Simulation summary

| Crystal | Space group | Theory | Remark | Formation enthalpy [eV per atom] |
|---|---|---|---|---|
| rhombohedral BiAsSe₂Te | R-3m | rev-vdW-DF2 | - | -0.15 |
| rhombohedral MoPbF₆ | R-3m | LDA | - | -2.68 |
| tetragonal AuNiSb₄ | P4/mmm | TM | - | 0.01 |
| tetragonal IrNbGe | P-42m | r²SCAN | - | -0.46 |
| rhombohedral B₅NAs₂Sb₂ | R3m | MACE-MPA-0 (machine-learned potential) | - | 0.41 |
| tetragonal CoTaHfSi₂ | I-4m2 | LDA | doubtful | -0.16 |
| Co2Ni2Cu | R3m | MACE-MPA-0 (machine-learned potential) | - | 0.04 |
| monoclinic V₂Se₃SH₂ | Cm | PET-OMAD-S+D3(BJ) (machine-learned potential) | - | -0.64 |
| PbAt2 | R-3m | r²SCAN+rVV10 | - | -0.83 |
| tetragonal Ag₅MgSr | I-4m2 | HSE06 | - | -0.20 |
| Y4CSeS | Imma | PET-MAD-S 1.6 (machine-learned potential) | - | -1.43 |
| orthorhombic HfGeW₂Si₂ | Amm2 | HSE06 | - | 0.09 |